## clean TiN(100), reaction Cu(dmap)2 → Cu(dmap)* + dmap* (Cu(dmap)2 = bis(1-dimethylamino-2-propoxo)copper), cell footprint 1.78 nm², gas pressure set to 10 Pa
transition-state theory on optB88-vdW//r2SCAN+rVV10 results
remark: r2SCAN+rVV10 missed its lab check on sticking probabilities; a higher saddle may lie on the way; a lower path may exist; a structure isn't fully relaxed; the adsorbed molecule has a nearly broken bond
Arrhenius activation energy Ea with the adsorbed state as initial state, T = 250 °C: 0.68 eV
log k (base 10, k in s⁻¹) for the surface reaction from the adsorbed state at 250 °C: 6.5
log10(forward TOF / s⁻¹) at 250 °C, without the back reaction: 4.1

## OH/H-terminated Si(100)-(2×1) (one of each per dimer, all OH on the same side of the dimer row), MoCl5 adsorbed on a full inhibitor layer of (dimethylamino)trimethylsilane (bound by SiMe3(NMe2) + H* → SiC3H9* + C2H7N; 3.4 per nm²), slab cell with a surface area of 1.18 nm²
r2SCAN+rVV10 results
smallest separation between an Cl atom of the molecule and an H atom of an inhibitor: 2.83 Å
precursor Mo height above the top non-hydrogen atom of the undisturbed layer: 2.9 Å

## amorphous MoO3 with 4.1 OH per nm² (a model of molybdenum's native oxide), carrying the product of Mo(cht)(CO)3 → Mo(cht)(CO)2* + CO, H2 adsorbed, 1.46 nm² cell, gas at 10 Pa
transition-state theory on HSE06-D3(BJ)//r2SCAN+rVV10 results
remark: not checked against measurements; one patch of a glass that a learned potential made; the precursor's own reaction is doubtful; the reference surface relaxed to a lower form
log10 of the fractional coverage of physisorbed or chemisorbed intact molecules in equilibrium with the gas at 250 °C, not counting reactions: -5.4

## amorphous Si3N4 with 4.3×10¹⁴ cm⁻² NH2 and 4.3×10¹⁴ cm⁻² NH, reaction [C5H7O2]* + Mo(C6H6)2 → [C5H7O2]Mo(C6H6)* + C6H6 at a full inhibitor layer of acetylacetone (enol) (bound by Hacac + NH2* → C5H7O2* + NH3; 3.4 per nm²), slab cell with a surface area of 1.16 nm²
rev-vdW-DF2//r2SCAN+rVV10 results
remark: not checked against measurements; from a constrained structure, not a true saddle; its edge-sharing tetrahedra may be unusually reactive; one patch of a glass that a learned potential made; the slab has a lower form; the top may be a constrained point on the way into the layer
transition-state energy relative to the adsorbed state: 1.64 eV

## W(110) with a (2×1) overlayer of 0.5 ML O in threefold hollow sites, bis(ethylcyclopentadienyl)ruthenium adsorbed on a full inhibitor layer of aniline (bound by aniline → C6H6N* + ½ H2; 3.5 per nm²), less one molecule per cell,, slab cell with a surface area of 1.70 nm²
rev-vdW-DF2//r2SCAN+rVV10 results
remark: not checked against measurements
molecular ΔE_ads (negative for binding): -0.98 eV

## aminated monoclinic HfO2(001) surface with 3.8 NH2 and 3.8 OH groups per nm² (all in bridging sites), reaction N-H* + Hf(NMe2)4 → N-Hf(NMe2)3* + HNMe2 (Hf(NMe2)4 = tetrakis(dimethylamido)hafnium), slab cell with a surface area of 1.06 nm²
optB88-vdW//r2SCAN+rVV10 results
remark: r2SCAN+rVV10 missed its lab check on barriers; the slab has a lower form
transition-state energy relative to the separated reactants: -0.74 eV

## bare Mo(110), reaction Ru(tmm)(CO)3 → Ru(tmm)(CO)2* + CO* (Ru(tmm)(CO)3 = tricarbonyl(trimethylenemethane)ruthenium) at a full inhibitor layer of acetylacetone (enol) (bound by Hacac → C5H7O2* + ½ H2; 3.3 per nm²), less one molecule per cell,, 1.54 nm² cell, gas at 10 Pa
transition-state theory on r2SCAN+rVV10 results
remark: not checked against measurements; from a constrained structure, not a true saddle; the top may be a constrained point on the way into the layer; the top may be too high; with estimated vibrations
log k (base 10, k in s⁻¹) for the surface reaction from the adsorbed state at 250 °C: 7.4
log10 of the reverse rate constant in s⁻¹ at 250 °C: -0.6
log10(forward TOF / s⁻¹) at 250 °C, without the back reaction: -0.9

## amorphous TiO2 with 4.1 OH per nm², carrying the product of O-H* + Mo(MeCp)(CO)2(NO) → O-Mo(CO)2(NO)* + MeCpH, reaction Mo(CO)2(NO)* + H2 → MoH(CO)2(NO)* + H* (with that H on an atom that held the fragment), 1.46 nm² cell, gas at 10 Pa
transition-state theory on r2SCAN+rVV10 results
remark: not checked against measurements; one patch of a glass that a learned potential made; the product can fall back, so it assumes a further step that takes 1 s; with estimated vibrations
lg(r_net / s⁻¹) per site, competing pathways excluded, T = 150 °C: -7.9
lg(r_net / s⁻¹) per site, competing pathways excluded, T = 250 °C: -8.4
lg(r_net / s⁻¹) per site, competing pathways excluded, T = 350 °C: -8.8
lg(r_net / s⁻¹) per site, competing pathways excluded, T = 450 °C: -9.0

## bare c-TaN(100) (distorted), reaction [C4H9O3P]H* + MoCl5 → [C4H9O3P]MoCl4* + HCl at a full inhibitor layer of butylphosphonic acid (bound by BuPO3H2 → PC4H10O3* + ½ H2; 5.2 per nm²), less one molecule per cell,, cell footprint 1.54 nm², gas pressure set to 10 Pa
transition-state theory on rev-vdW-DF2//r2SCAN+rVV10 results
remark: not checked against measurements; a structure isn't fully relaxed; an upper limit; each molecule is taken to wait as the bound ion; from a constrained structure, not a true saddle; the adsorbed precursor is ionized, so this holds only at about one per cell; the ideal slab's distortion is peculiar to this cell; the reference layer relaxed to a lower form; the true top may be higher; with estimated vibrations
log k (base 10, k in s⁻¹) for the surface reaction from the adsorbed state at 400 °C: -9.3

## OH-terminated wz-CoO(0001), 5.7 bridge-bonded OH per nm², a model for cobalt's native oxide, reaction O-H* + HfCp(NMe2)3 → O-Hf(NMe2)3* + CpH (HfCp(NMe2)3 = (cyclopentadienyl)tris(dimethylamido)hafnium), slab cell with a surface area of 1.40 nm²
HSE06-D3(BJ)//r2SCAN+rVV10 results
remark: r2SCAN+rVV10 missed its lab check on barriers; a higher saddle may lie on the way; a lower path may exist; includes a rearrangement of the surface
transition-state energy relative to the adsorbed state: 0.97 eV

## bare Ru(0001), reaction [C6H6N]* + Hf(MeCp)2Me2 → Me* + [C6H6N]Hf(MeCp)2Me* (Hf(MeCp)2Me2 = dimethylbis(methylcyclopentadienyl)hafnium) at a full inhibitor layer of aniline (bound by aniline → C6H6N* + ½ H2; 1.9 per nm²), less one molecule per cell,, 1.57 nm² cell
rev-vdW-DF2//r2SCAN+rVV10 results
remark: not checked against measurements
final-state energy with products adsorbed, relative to reactants at infinite separation: -1.59 eV

## a-SiO2 slab with 4.1 surface OH per nm², reaction O-[C5H10F3Si]* + Ru(EtCp)2 → O-Ru(EtCp)* + [C5H10F3Si]EtCp (Ru(EtCp)2 = bis(ethylcyclopentadienyl)ruthenium) at a full inhibitor layer of (dimethylamino)dimethyl(3,3,3-trifluoropropyl)silane (bound by SiMe2(C2H4CF3)(NMe2) + H* → SiC5H10F3* + C2H7N; 2.1 per nm²), less one molecule per cell,, slab cell with a surface area of 1.45 nm²
rev-vdW-DF2//r2SCAN+rVV10 results
remark: not checked against measurements; a higher saddle may lie on the way; an unconfirmed saddle; one patch of a glass that a learned potential made; the slab has a lower form
transition-state energy relative to the separated reactants: 2.69 eV
transition-state energy relative to the adsorbed state: 3.73 eV